Computed values

crystal, symmetry, case, functional, remark, computed maximum gap around the Fermi energy [eV], computed highest occupied to lowest unoccupied eigenvalue gap [eV], net magnetic moment of the simulation cell (spin only) [Bohr magnetons], highest spin moment of any atom [Bohr magnetons]
monoclinic As3Ga2In5P4, Cm, "neutral V_As defect (site 3 of 3), 42-atom supercell", revPBE0, doubtful, 0.270, 0.000, 0.500, 0.081